DFT results

## (010)-oriented HfO$_4$Th surface (P2/c)
r2SCAN+rVV10 results
surface energy γ: 1.4 J/m^2

## AlNaSe$_4$Si (I$\bar{4}$)
r²SCAN results
electron density-of-states effective mass: 0.80 m₀
hole density-of-states effective mass: 3.98 m₀
closest approach in energy of the next band to the lowest conduction band in the vicinity of the CBM: 0.83 eV
smallest principal value of the conduction-band effective mass tensor: 0.54 m₀
largest principal value of the conduction-band effective mass tensor: 0.99 m₀
magnitude of the exchange splitting of the conduction band edge: 0.00 eV

## Ga2Ge2AsTe (R3m)
HSE results
calculated smallest direct band-gap energy E$_g$,dir: 1.02 eV

## (001)-oriented Fe$_9$LaSi$_4$ surface (I4/mcm)
r²SCAN results
surface energy γ: 1.8 J/m^2

## AsPa (Fm$\bar{3}$m)
GGA-PBEsol results
net magnetization: 0.0 μB/atom

## Ir$_7$Ta (P$\bar{6}$m2)
r²SCAN results
ΔE$_f$: -0.3 eV atom⁻¹

## GaNdO$_4$Sr (Pna2$_1$)
r2SCAN, over all directions results
electron effective mass: 0.66 m₀

## WNiPd (Pmmn), (010) surface, no spin
r²SCAN results
surface energy γ: 2.5 J/m^2